Computed values

PET-MAD-S 1.6 (machine-learned potential) predicts that an yttrium-for-zirconium substitution (YZr) in rhombohedral Zr<sub>2</sub>PdAl<sub>3</sub> in #166 (1-in-8 replacement) has a ΔE<sub>sub</sub> of 0.35 eV.